| compound | symmetry | case | method | remark | result |
|---|---|---|---|---|---|
| ruthenium–palladium neutral-atom pair in isolation | - | b = 0 trajectory on the lowest electronic state found, as a function of relative translational energy | scalar-relativistic PBE0 | not checked against measurements | turning-point distance for a collision energy of 1 eV 1.878 angstrom; turning-point distance for a collision energy of 3 eV 1.787 angstrom; turning-point distance for a collision energy of 10 eV 1.601 angstrom; turning-point distance for a collision energy of 30 eV 1.391 angstrom; turning-point distance for a collision energy of 100 eV 1.138 angstrom; turning-point distance for a collision energy of 300 eV 0.915 angstrom |
| SiMe2(NMe2)2 adsorbed on β-Si3N4(0001) with 6.0 NH2 and 6.0 NH per nm² | - | coverage 0.67 per nm², intact | r²SCAN+rVV10 | - | shortest H···N hydrogen-bond distance (surface N-H donor) 2.16 angstrom; largest change in Si–N bond distance upon adsorption 0.018 angstrom |
| methylated amorphous SiO2 with 2.8 Si-CH3/nm² and 1.4 OH/nm² (model of SiOCH) | - | 1,3-dimethylimidazol-2-ylidene adsorbed, 1.45 nm² periodic slab model | transition-state theory on optB88-vdW//r²SCAN+rVV10 | not checked against measurements; one patch of a glass that a learned potential made; the slab may have a lower form | Arrhenius Ea for molecular desorption at 250 °C 1.31 eV; log10[k_des,mol (s⁻¹)] at 150 °C 1.7; log10[k_des,mol (s⁻¹)] at 250 °C 4.7; log10[k_des,mol (s⁻¹)] at 350 °C 6.7; log10[k_des,mol (s⁻¹)] at 450 °C 8.1 |
| In-doped rocksalt Al0.67Sc0.33N with 2.08% of the cation sites substituted | - | zero stress, one Al31Sc16InN48 special quasirandom structure (SQS) | DFT (LDA) | the same calculation in r2SCAN+rVV10 missed its lab check | relative energy (wurtzite phase = 0) 19.9 meV per formula unit |
| (110)-oriented silicon terminated with one hydrogen per topmost surface atom | - | reaction BuSH → SBu* + H* (by S-H scission, opening one of the surface's Si-Si bonds; BuSH = butanethiol), lateral cell area 1.25 nm², under 10 Pa of gas | transition-state theory on r²SCAN+rVV10 | this method missed its lab check on sticking probabilities; the product can fall back, so it assumes a further step that takes 1 s | common logarithm of the net per-site reaction rate in s⁻¹ at 150 °C, competition from other reactions ignored -17.1; common logarithm of the net per-site reaction rate in s⁻¹ at 250 °C, competition from other reactions ignored -14.0; common logarithm of the net per-site reaction rate in s⁻¹ at 350 °C, competition from other reactions ignored -12.1; common logarithm of the net per-site reaction rate in s⁻¹ at 450 °C, competition from other reactions ignored -11.9 |
| BF(OH2) + F channel of gas-phase BF2(OH2) dissociation | - | - | PBE0-D3(BJ)//ωB97X-D3(BJ) | not checked against measurements; a ligand is only loosely held, with no true bond | bond dissociation energy (BDE) at 0 K 5.24 eV |
| clean AlAs(110) | - | reaction Te (adatom) + As (top layer) → Te (top layer) + As (adatom) (an adatom's exchange into the top layer), 1.36 nm² cell | HSE06-D3(BJ)//r²SCAN+rVV10 | not checked against measurements; a spin crossing wasn't calculated; its electronic state is in doubt | reaction barrier 1.15 eV; activation energy of the reverse reaction 1.16 eV |
| the reaction Al(CH3)3F* + MoOF3* → Al(CH3)2F* + MoO(CH3)F3* on Mo(110) | - | - | harmonic transition-state theory on rev-vdW-DF2 | this method missed its lab check on barriers; a lower minimum lies just before the saddle; only an estimate, as no saddle converged; further bonds break past the saddle | log10 of the forward rate constant in s⁻¹ at 200 °C, per site at unit coverages 10.0; log10 of the forward rate constant in s⁻¹ at 300 °C, per site at unit coverages 10.4; log10 of the forward rate constant in s⁻¹ at 400 °C, per site at unit coverages 10.7 |
| monoclinic hafnia | - | Hf_{i} defect, charge -1, spin 1/2, about C1 symmetry, nucleus: Hf with 7 O at 2.08 to 2.32 Å and 1 Hf at 2.61 Å, 2.61 Å from the atom with the most spin | hybrid DFT (HSE06) | hardly checked against measurements for such a metal; the orbital term is left out, and may be large; the isotropic part lacks core polarization | isotropic hyperfine coupling constant of ¹⁷⁷Hf -15.0 MHz; ¹⁷⁷Hf anisotropic hyperfine parameter b (A∥ = a + 2b) 4.64 MHz |
| the reaction HCl* → Cl* + H* on Rh(111) precovered with 7.9 CO per nm² | - | 1.01 nm² cell | rev-vdW-DF2 | - | TS Cl···H distance (bond cleavage) 1.47 angstrom; magnitude of the imaginary vibrational wavenumber at the saddle point, slab kept rigid 213 cm^-1; net charge on the adsorbate at the saddle point (Bader partitioning) -0.01 e; E_ZPE(TS) − E_ZPE(IS) -0.10 eV |
| pre-reactive complex of the abstraction RuOF4 + CH3 → RuOF3 + CH3F in the gas phase | - | in the doublet electronic state | r²SCAN-D4//ωB97X-D3(BJ) | not checked against measurements | enthalpy change from the free reactants at 298 K -15.3 kJ mol⁻¹ |
| monolayer SnS2 on monolayer GaSe (parallel, AbbA BcA stacking) | - | stacking listed bottom to top, anions in uppercase, layers strained to a common in-plane lattice constant | rev-vdW-DF2 | not checked against measurements | ΔV (top vacuum − bottom vacuum) -167.5 mV; interlayer shear frequency ωS in the rigid-layer model 17.0 cm^-1; out-of-plane rigid-layer mode frequency 29.4 cm^-1 |
| a-InGaZnO (In:Ga:Zn = 1:1:2) | - | O atom (bonded to 2 In and 2 Zn; 3.92 Å from the defect) at an O vacancy (charge +2; the missing O was bonded to 3 In and 1 Zn; nearest metals In at 2.1 Å, In at 2.2 Å, Zn at 2.4 Å, In at 2.8 Å and Zn at 3.5 Å) | HSE06 on r²SCAN geometries | such values missed their lab check; a learned potential made the glass; includes a lasting rearrangement of the glass; the sign means little, as η is near 1 | electric quadrupole coupling constant C_Q of the O-17 nucleus -2.53 MHz |
| 4H-SiC(000-1) that is otherwise covered with H | - | reaction CH3* → CH2* + H* (decomposition of an adsorbed fragment; the group's H moves to a surface C atom that is two bonds from its site) at two neighbouring top atoms (C-CH3 and bare C), 0.98 nm² simulation cell | transition-state theory on HSE06-D3(BJ)//r²SCAN+rVV10 | r2SCAN+rVV10 missed its lab check on barriers | log₁₀ of the first-order rate constant for barrier crossing at 1100 °C, in s⁻¹ 8.4; log₁₀ of the first-order rate constant for barrier crossing at 1350 °C, in s⁻¹ 9.2; log₁₀ of the first-order rate constant for barrier crossing at 1600 °C, in s⁻¹ 9.7 |
| clean Ru(0001) surface | - | band of the C-H stretch of CH3 bonded to N (the 3rd highest in wavenumber of 5 such; one mode per cell) at the reacting site after the step Hf(NMe2)4 → Hf(NMe2)3* + NMe2*, slab model with a cell area of 1.0 nm² | DFT-PBEsol | not checked against measurements; the product may have lower forms | surface-normal component of the infrared intensity per cell 0.0 km/mol |
| InGaZnO4 | P2/m | Mn on Ga's site, with its cations ordered, net spin 3 μB at charge +1 and 4 μB at charge 0 | HISS | this method missed its lab check | charge-state transition level (0/+1) referenced to the VBM 1.17 eV; charge-state transition level (0/+1) under the CBM 2.88 eV |